{"formula": "orthorhombic KTaP2O6(P2O7)", "sg": "P212121", "case": "self-localized hole", "xc": "r2SCAN", "E_ST [eV]": 1.39, "trap level above the valence band edge [eV]": 2.88, "strain energy of the distorted lattice [eV]": 1.49, "barrier height for site-to-site hopping [eV]": 0.67}
{"formula": "monoclinic Cu2CdGeSe3S", "sg": "Cm", "case": "substitutional In on the Cd site", "xc": "DD-RSH-CAM", "charge-state transition level (+1/0) referenced to the VBM [eV]": 1.38, "donor ionization energy (+1/0) [eV]": 0.01}